Calculated properties

Crystal; Symmetry; Theory; Remark; ΔH_mix relative to Li₂TeO₄ (P4122) and Li₂SeO₄ (P4122) [meV atom⁻¹]
Li4TeSeO8; P2221; DFT-LDA; doubtful: it includes the strain energy of another functional's geometry; 6.728